formula, space group, functional, remark, result
orthorhombic Gd₃RuO₇, No. 63, r2SCAN+rVV10, the magnetic order is undecided, maximum magnetic moment on an individual atom 6.87 μB; magnetization 0.33 T; energy of the lowest non-ferromagnetic order relative to the ferromagnetic state -8 meV per magnetic atom
monoclinic RbAlTi₃O₈, No. 8, r²SCAN, -, magnetization M 0.0 μB/atom
orthorhombic ordered HfGe₁.₅Si₀.₅(102) surface, No. 38, r²SCAN, -, r2SCAN energy change on adsorption of H₂ without dissociation -0.08 eV
orthorhombic Cd₂NbSbO₇, No. 46, r²SCAN, -, magnetization M 0.0 μB/atom